## GeSb2Te4 (0001) (R-3m) grown on AgGaTe2 (101) (I-42d)
r2SCAN+rVV10 results
separation work: 0.237 J m⁻²
minimum interfacial distance: 2.90 Å
dipole potential step across the interface: -0.187 eV

## Pnma GeSe(100) on Fm-3m NaI(100)
r2SCAN+rVV10 results
separation work: 0.279 J m⁻²
minimum interfacial distance: 3.42 Å
dipole potential step across the interface: 0.106 eV

## BaTiO3 (11-20) (R3m) grown on RbAu (110) (Pm-3m)
r2SCAN+rVV10 results
separation work: 0.954 J m⁻²
minimum interfacial distance: 2.77 Å
dipole potential step across the interface: 1.07 eV

## TaSi2 (0001) (P6_422) grown on CdSe (10-10) (P6_3mc)
r2SCAN+rVV10 results
remark: this method failed a lab check: work of separation
separation work: 1.27 J m⁻²